Simulation summary

CsLiY2O4 (space group R3m), ion: Li, by: vacancy
functional: the learned potential PET-MAD (on structures that it relaxed and DFT didn't)
activation energy for Li vacancy hopping (machine-learned force field): 0.20 eV